Computed values

When ScPt₂Al (Fm3̄m) is calculated with DFT-LDA, the N(E) within ~0.2 eV of EF is 0.449 states/eV per atom and the average vF is 7.208 10⁵ m/s.
When Ir₇Pt (Fmm2) (-1.5% [001] uniaxial strain) is calculated with DFT (PBEsol), the N(E) within ~0.2 eV of EF is 1.210 states/eV per atom, the total energy per atom referenced to zero strain is 5.164 meV/atom and the uniaxial stress (+ tensile, − compressive) is -7.924 GPa.
We ran PBEsol+SOC on YAuZn₂Ge (I4mm) and found that its N(E) within ~0.2 eV of EF is 0.301 states/eV per atom.
When TiNiCo₂ (P4/mmm) (pressure: 5 GPa) is calculated with DFT (PBEsol), the N(E) within ~0.2 eV of EF is 0.984 states/eV per atom, the average vF is 2.369 10⁵ m/s, the degree of spin polarisation around EF is -40.77 %, the maximum site-projected spin moment is 0.817 Bohr magnetons, the magnetocrystalline anisotropy energy (MAE, easy axis positive) is 0.019 meV/atom and the magnetocrystalline anisotropy constant K (K > 0 for an easy axis) is 0.277 MJ/m³.
When Cu₃Ag₃Sn₂Sb₂ (Pm) is calculated with optB88-vdW (remark: doubtful), the N(E) within ~0.2 eV of EF is 0.411 states/eV per atom.
We ran mTASK on Ba₂IrAu (R3m) (+2.4% (0001) biaxial strain) (remark: doubtful: the average over energy may be far from the value at the Fermi level itself, and can even change the other way) and found that its N(E) within ~0.2 eV of EF is 0.531 states/eV per atom.
We ran r2SCAN meta-GGA on Ca₄S₃ (R3̄m) and found that its N(E) within ~0.2 eV of EF is 0.174 states/eV per atom, its Hill-averaged shear modulus GH is 28.42 GPa, its VRH-averaged elastic modulus E is 70.84 GPa, its elastic stiffness coefficient c11 is 90.24 GPa, its elastic stiffness coefficient c12 is 26.36 GPa and its elastic stiffness coefficient c13 is 23.41 GPa.
When MnAsSiO (Pmma) is calculated with MS-B86bl (remark: not the ground state), the N(E) within ~0.2 eV of EF is 0.410 states/eV per atom, the degree of spin polarisation around EF is 17.67 % and the maximum site-projected spin moment is 3.296 Bohr magnetons.